First-principles data

WPt3(1 0 0) surface (Pmmn), 4.5 Å thin film; r2SCAN+SOC; work function 5.38 eV
Mg4ScSe5 (I4/mmm), (100) surface, 3.8 Å film; HSE06; work function 3.09 eV
Sc2Pt4AlSi(0 1 0) surface (Amm2), 7.1 Å thin film; PBEsol; work function 4.05 eV
In3Ga2Sn2(1 0 0) surface (C2/m), 15.3 Å thin film; PBEsol; work function 4.00 eV
Mg3LaY2Ir3(0 1 0) surface (Amm2), 6.3 Å thin film; vdW-DF-C09; work function 2.61 eV
Nb4Rh (R-3m), (0001) surface, 13.8 Å film; r2SCAN; work function 3.82 eV
WNi2, (110) film, about 11 Å thick ({111} on the underlying cubic axes), with Co for the outermost Ni; HSE06 (remark: doubtful); work function 5.02 eV
Ba2SrCa (F-43m), (110) surface, 6.6 Å film; r2SCAN; work function 2.35 eV